Calculated properties

formula & theory & remark & result \\
\hline
splitting of a free PdOBr molecule into neutral PdO and Br fragments & PBE0-D3(BJ)//ωB97X-D3(BJ) & not checked against measurements & bond strength (BDE, 0 K) 2.64 eV \\
Pd(CO)₃⁻ formation from gaseous Pd(CO)₄ by electron-induced dipolar dissociation with loss of CO⁺ & B2GP-PLYP-D3(BJ)//ωB97X-D3(BJ) & not checked against measurements & reaction threshold energy from thermochemistry at 0 K 13.70 eV \\